First-principles data

Nb2WCo9 (No. 123) | r²SCAN + spin-orbit coupling | orbital contribution to the W magnetic moment with spins oriented along the c axis 0.004 Bohr magnetons | orbital moment μL of Nb for spins parallel to the a axis -0.002 Bohr magnetons | orbital moment μL of W for spins parallel to the a axis 0.004 Bohr magnetons
Cs2Hg2NiBr8 (No. 12) | r²SCAN+U+rVV10 | me*[001] 16 m0